DFT results

HSE06 with spin-orbit coupling predicts that MgAl2Se4 (space group R-3m) has a difference between the direct and fundamental band gaps (HSE06+SOC) of 0.00 eV and a spin–orbit lowering of the HSE06 gap Eg of 0.14 eV. HSE06 with spin-orbit coupling predicts that TlHgCl3 (space group Pnma, no. 62) has a difference between the direct and fundamental band gaps (HSE06+SOC) of 0.00 eV and a spin–orbit lowering of the HSE06 gap Eg of 0.04 eV. HSE06 with spin-orbit coupling gives TlBiS2 (space group R-3m) a difference between the direct and fundamental band gaps (HSE06+SOC) of 0.00 eV and a spin–orbit lowering of the HSE06 gap Eg of 0.58 eV. HSE06 with spin-orbit coupling gives ZnSc2S4 (space group Fd-3m, no. 227) a difference between the direct and fundamental band gaps (HSE06+SOC) of 0.00 eV and a spin–orbit lowering of the HSE06 gap Eg of 0.04 eV. HSE06 with spin-orbit coupling gives InAlP2 (space group I-42d) a difference between the direct and fundamental band gaps (HSE06+SOC) of 0.00 eV and a spin–orbit lowering of the HSE06 gap Eg of 0.02 eV. HSE06 with spin-orbit coupling gives TlSe-type thallium indium disulfide (space group I4/mcm, no. 140) a difference between the direct and fundamental band gaps (HSE06+SOC) of 0.00 eV and a spin–orbit lowering of the HSE06 gap Eg of 0.21 eV. HSE06 with spin-orbit coupling gives CsSrBi (space group P4/nmm, no. 129) a difference between the direct and fundamental band gaps (HSE06+SOC) of 0.00 eV and a spin–orbit lowering of the HSE06 gap Eg of 0.39 eV. HSE06 with spin-orbit coupling predicts that Zn2AlAsTe2 (space group P3m1, no. 156) has a difference between the direct and fundamental band gaps (HSE06+SOC) of 0.00 eV and a spin–orbit lowering of the HSE06 gap Eg of 0.30 eV. HSE06 with spin-orbit coupling predicts that K2PdI6 (space group I4/mmm, no. 139) has a difference between the direct and fundamental band gaps (HSE06+SOC) of 0.50 eV and a spin–orbit lowering of the HSE06 gap Eg of 0.20 eV. HSE06 with spin-orbit coupling predicts that BaCu2Se2 (space group Pnma, no. 62) has a difference between the direct and fundamental band gaps (HSE06+SOC) of 0.00 eV and a spin–orbit lowering of the HSE06 gap Eg of 0.05 eV. HSE06 with spin-orbit coupling gives Cs3Au3Sb2 (space group Cmce, no. 64) a difference between the direct and fundamental band gaps (HSE06+SOC) of 0.00 eV and a spin–orbit lowering of the HSE06 gap Eg of 0.07 eV. HSE06 with spin-orbit coupling predicts that CsCdAs (space group P63/mmc) has a difference between the direct and fundamental band gaps (HSE06+SOC) of 0.00 eV and a spin–orbit lowering of the HSE06 gap Eg of 0.11 eV. HSE06 with spin-orbit coupling gives Cs2NaLaAs2 (space group Ibam, no. 72) a difference between the direct and fundamental band gaps (HSE06+SOC) of 0.06 eV and a spin–orbit lowering of the HSE06 gap Eg of 0.01 eV. HSE06 with spin-orbit coupling predicts that AcSI (space group R-3m, no. 166) has a difference between the direct and fundamental band gaps (HSE06+SOC) of 0.27 eV and a spin–orbit lowering of the HSE06 gap Eg of 0.11 eV. HSE06 with spin-orbit coupling gives K2PtBr6 (space group I4/m) a difference between the direct and fundamental band gaps (HSE06+SOC) of 0.11 eV and a spin–orbit lowering of the HSE06 gap Eg of 0.08 eV. HSE06 with spin-orbit coupling predicts that Ra2AcNbO6 (space group C2/m, no. 12) has a difference between the direct and fundamental band gaps (HSE06+SOC) of 0.06 eV and a spin–orbit lowering of the HSE06 gap Eg of 0.12 eV. HSE06 with spin-orbit coupling predicts that CaCu2S2 (space group P-3m1, no. 164) has a difference between the direct and fundamental band gaps (HSE06+SOC) of 0.00 eV and a spin–orbit lowering of the HSE06 gap Eg of 0.01 eV. HSE06 with spin-orbit coupling predicts that Li2CuTaSe4 (space group P-42m, no. 111) has a difference between the direct and fundamental band gaps (HSE06+SOC) of 0.33 eV and a spin–orbit lowering of the HSE06 gap Eg of 0.02 eV. HSE06 with spin-orbit coupling predicts that stannite-type Cu2HgSnSe4 has a difference between the direct and fundamental band gaps (HSE06+SOC) of 0.00 eV and a spin–orbit lowering of the HSE06 gap Eg of 0.07 eV. HSE06 with spin-orbit coupling gives CuPt-ordered InGaP2 a difference between the direct and fundamental band gaps (HSE06+SOC) of 0.00 eV and a spin–orbit lowering of the HSE06 gap Eg of 0.04 eV. HSE06 with spin-orbit coupling predicts that Na5MgGeSb (space group P-6m2, no. 187) has a difference between the direct and fundamental band gaps (HSE06+SOC) of 0.00 eV and a spin–orbit lowering of the HSE06 gap Eg of 0.08 eV. HSE06 with spin-orbit coupling predicts that HfZrI6 (space group P31m) has a difference between the direct and fundamental band gaps (HSE06+SOC) of 0.19 eV and a spin–orbit lowering of the HSE06 gap Eg of 0.01 eV. HSE06 with spin-orbit coupling predicts that KSrBiF6 (space group P3, no. 143) has a difference between the direct and fundamental band gaps (HSE06+SOC) of 0.17 eV and a spin–orbit lowering of the HSE06 gap Eg of 1.08 eV. HSE06 with spin-orbit coupling predicts that lithium hexafluoroaurate (LiAuF6) (space group R-3, no. 148) has a difference between the direct and fundamental band gaps (HSE06+SOC) of 0.01 eV and a spin–orbit lowering of the HSE06 gap Eg of -0.01 eV.